H_i defect in amorphous In-Sn oxide, cation ratio In:Sn = 5:1, sample-averaged | HSE06 (relaxed in HSE06) (remark: a learned potential made the glass; the activation energy is too high, to judge by measurements on In-Ga-Zn oxides) | long-range migration barrier from the deepest site (charge +1) 1.40 eV
a-In-Sn-Zn-O (In:Sn:Zn = 1:1:1) containing an H_i defect, 150-atom cell, configuration 6 | HISS (remark: a learned potential made the glass; the activation energy is too high, to judge by measurements on In-Ga-Zn oxides) | long-range migration barrier from the deepest site (charge +1) 1.60 eV
a-In-Ga-Sn-O (In:Ga:Sn = 4:1:1) containing an H_i defect, 155-atom cell, configuration 3 | r2SCAN (remark: a learned potential made the glass; the activation energy is too high, to judge by measurements on In-Ga-Zn oxides; the highest saddle's energy is only estimated) | long-range migration barrier from the deepest site (charge +1) 1.23 eV